Formula; Case; Method; Remark; Vertical CTL from q = -1 to q = -2 with respect to the Si0.5Ge0.5 VBM [eV]; E(q = -2, geometry of q = -1) − E(q = -2, relaxed geometry) [eV]; Vertical CTL from q = -2 to q = -1 with respect to the Si0.5Ge0.5 VBM [eV]; E(q = -1, geometry of q = -2) − E(q = -1, relaxed geometry) [eV]; Mass-weighted displacement ΔQ between charge states -1 and -2 [amu^½ Å]
Ge vacancy near the interface of coherently strained Si0.5Ge0.5 on a Si(001) substrate; 7.8 Å from interface 1 on the Si0.5Ge0.5 side, at a site with 2 Ge and 2 Si nearest neighbours; HSE06; "one site in one model; a nearby site is lower; a lower state of another sort isn't counted; this method missed its lab check; includes rebonding"; 0.73; 0.27; 0.25; 0.22; 8.0